Calculated properties

rhombohedral Ag3SnSe3 (R-3), neutral Ag-on-Sn antisite defect (AgSn), 28-site supercell
functional: OFR2
density of states within about 0.4 eV of the Fermi level: 0.242 states/eV per atom